{"compound": "H-free amorphous silicon oxycarbide with 9 at.% C (Si₄₂C₁₀O₆₄ model)", "system": "reaction Si-C + NH3 → Si-NH2 + H-C of one molecule with one Si-C bond, at one 1.96 Å bond picked for a low product, with the attacked Si bonded to 3 O and 1 C, and the leaving C to 4 Si at angles of 105°, 106° and 127° to the bond", "method": "PBE0-D3(BJ) on r²SCAN+rVV10 geometries", "remark": "barely checked against measurements; the glass is a bond-switching model; probably about 0.2 eV too low, to judge by coupled cluster on molecules; the highest of 3 saddles; a higher saddle may lie on the way", "transition-state energy relative to the gas-phase molecule and pristine glass [eV]": 1.49}